tetragonal Sc₅Ir₄Pd (space group P4/mmm) / DFT (LDA) / density of states within about 0.2 eV of the Fermi level: 0.311 states/eV per atom
TaCu (space group Cmme), on the lattice of TaAu / OFR2 / density of states within about 0.2 eV of the Fermi level: 0.835 states/eV per atom / mean Fermi velocity: 4.163 10⁵ m/s
tetragonal Ru₂Al₃ (space group I4/mmm) / DFT-r2SCAN (remark: doubtful: the average over energy may be far from the value at the Fermi level itself, and can even change the other way) / density of states within about 0.2 eV of the Fermi level: 0.231 states/eV per atom
cubic SrTaO₃ (space group Pm3̄m), at the lattice parameters of SrVO₃ / DFT (LDA) / density of states within about 0.2 eV of the Fermi level: 0.185 states/eV per atom
ZrCuAl (space group Imma) / DFT-r2SCAN / density of states within about 0.2 eV of the Fermi level: 1.097 states/eV per atom
tetragonal Nb₄CrMn₃ (space group P4/mmm) / rMS-RPBEl / density of states within about 0.2 eV of the Fermi level: 0.563 states/eV per atom / spin polarisation near the Fermi level: -19.54 % / largest spin moment on one atom: 0.278 μB
tetragonal Nb₆IrCo (space group I4/mmm) / DFT (LDA) / density of states within about 0.2 eV of the Fermi level: 1.001 states/eV per atom
trigonal PS₂ (space group P3̄m1) / rev-vdW-DF2 / density of states within about 0.2 eV of the Fermi level: 0.366 states/eV per atom / mean Fermi velocity: 5.839 10⁵ m/s / shear modulus (Hill average): 23.34 GPa / Young's modulus (Hill average): 59.96 GPa / elastic constant C11: 157.3 GPa / elastic constant C12: 63.67 GPa
tetragonal Co₄PtNi₄ (space group I4/mmm), -2.4% strain applied along the [100] axis / DFT-r2SCAN / density of states within about 0.2 eV of the Fermi level: 0.808 states/eV per atom / spin polarisation near the Fermi level: -65.37 % / largest spin moment on one atom: 1.949 μB / energy relative to the unstrained cell: 6.368 meV/atom / uniaxial stress, positive in tension: -7.760 GPa
monoclinic HfPdNi₂Si₄ (space group Pm), +1.2% strain applied along the [001] axis / DFT-PBEsol / density of states within about 0.2 eV of the Fermi level: 0.446 states/eV per atom / energy relative to the unstrained cell: 0.348 meV/atom / uniaxial stress, positive in tension: 0.549 GPa
rhombohedral ordered Sn₀.₄Si₀.₂Ge₀.₄ (space group R3m), +1.2% (0001) biaxial strain / BLYP / density of states within about 0.2 eV of the Fermi level: 0.075 states/eV per atom
1T-TiTe₂, -3% (112̄0) biaxial strain, out-of-plane dimension fixed / HSE06+D3(BJ) / density of states within about 0.2 eV of the Fermi level: 0.308 states/eV per atom / mean Fermi velocity: 5.932 10⁵ m/s / energy relative to the unstrained cell: 17.19 meV/atom / mean in-plane stress, positive in tension: -4.252 GPa
monoclinic Ru₂Pt₂Ni₅ (space group C2/m) / DFT-PBEsol / density of states within about 0.2 eV of the Fermi level: 1.664 states/eV per atom / spin polarisation near the Fermi level: -11.60 % / largest spin moment on one atom: 0.355 μB
cubic FeSi₂ (space group Fm3̄m), +0.5% (111) biaxial strain / MS-B86bl / density of states within about 0.2 eV of the Fermi level: 0.875 states/eV per atom / mean Fermi velocity: 4.096 10⁵ m/s / energy relative to the unstrained cell: 0.396 meV/atom / mean in-plane stress, positive in tension: 0.949 GPa
trigonal Zr₂VS₄Se₂ (space group P3m1), under 6 GPa / DFT (LDA) / density of states within about 0.2 eV of the Fermi level: 0.468 states/eV per atom / spin polarisation near the Fermi level: -17.98 % / largest spin moment on one atom: 0.453 μB
orthorhombic V₅Si (space group Cmmm), +2% (001) biaxial strain / DFT-r2SCAN / density of states within about 0.2 eV of the Fermi level: 0.818 states/eV per atom / energy relative to the unstrained cell: 8.681 meV/atom / mean in-plane stress, positive in tension: 5.700 GPa